We ran LAK on r2SCAN geometries on an O atom (bonded to 2 In, 1 Ga and 1 Zn at 1.88 to 2.22 Å) in InGaZnO$_{4}$ quenched into the amorphous state at 3 K ps⁻¹ (defect-free, quenched sample 2) (remark: such values missed their lab check; a learned potential made the glass) and found that its oxygen-17 quadrupolar coupling C_Q is 2.56 MHz.